First-principles data

pristine Mo(110), intact adsorbed AlEt3, 0.89 nm⁻² coverage by r2SCAN on r2SCAN+rVV10 geometries (remark: at best metastable, as a reacted form is lower) -> adsorbate-modified work function 3.82 eV
O(2×2)/Ru(0001) surface with hcp-site O at 1/4 ML coverage, intact adsorbed iPrOH, 0.99 nm⁻² coverage by r2SCAN on r2SCAN+rVV10 geometries -> adsorbate-modified work function 4.24 eV